DFT results

Crystal, Symmetry, Case, Functional, Result
tetragonal TaNi, "P4/mmm, tetragonal", -, r2SCAN+SOC, electronic density of states near the Fermi level (within about 0.2 eV) 0.914 states/eV per atom
monoclinic MnCuP4, "P2/m, monoclinic", -, SevenNet-l3i5 (machine-learned potential), G_Hill 48.13 GPa; E_VRH 128.0 GPa; Poisson's ratio ν_H in the Hill approximation 0.330; v_L (polycrystal) 6.270 km/s; polycrystalline shear wave velocity 3.162 km/s; Debye characteristic temperature from elastic data 438.6 K
tetragonal HfFeNiSi2, "I-4m2, tetragonal", -, HSE06, electronic density of states near the Fermi level (within about 0.2 eV) 0.298 states/eV per atom; G_Hill 123.4 GPa; E_VRH 307.5 GPa; stiffness matrix element C11 339.8 GPa; stiffness matrix element C12 139.5 GPa; stiffness matrix element C13 121.8 GPa
L12 Pt3Ag, "Pm-3m, cubic", +1.6% biaxial strain in the (001) plane, HSE06, calculated E_g 0.00 eV